Computed values

bare ruthenium(0001), reaction Ti(NMe2)4 → C8H23N4Ti* + H* (by C-H scission; Ti(NMe2)4 = tetrakis(dimethylamido)titanium) at a full inhibitor layer of butanethiol (bound by BuSH → C4H9S* + ½ H2; 5.7 per nm²), less one molecule per cell,, 1.57 nm² periodic slab model by r2SCAN+rVV10 (remark: an unconfirmed saddle) => Bader net atomic charge of the reacting Ru at the saddle point 0.01 e, Bader net atomic charge of the reacting C at the saddle point 0.54 e, Bader net atomic charge of the reacting H at the saddle point -0.18 e